a-InGaZnO (In:Ga:Zn = 3:1:1), In atom (bonded to 6 O; 3.72 Å from the defect) at an O vacancy holding one H (charge +1; as H on metal; the missing O was bonded to 4 In; nearest metals In at 2.1 Å, In at 2.3 Å, In at 2.3 Å, In at 2.5 Å and In at 3.1 Å) by HSE06 on r²SCAN geometries (remark: such values missed their lab check, which had only other elements; a learned potential made the glass) → quadrupole coupling C_Q of ¹¹⁵In -141 MHz
indium zinc oxide (amorphous, 5 In per 1 Zn), In atom (bonded to 6 O at 2.11 to 2.27 Å), defect-free, quenched sample 7 by LAK on r²SCAN geometries (remark: such values missed their lab check, which had only other elements; a learned potential made the glass) → quadrupole coupling C_Q of ¹¹⁵In 122 MHz